CuSnBiTe3 in P21/m, (010) surface, 4.2 Å film by sX-LDA -> computed smallest valence-to-conduction band gap at the same k-point 1.226 eV